DFT results

Calculations on the (010) In$_{2}$Al$_{2}$AsSb$_{3}$ surface (space group P1, triclinic) (film 6.6 angstroms in thickness) with HSE12s yield an E$_{vac}$ − E$_{VBM}$ of 5.2 eV.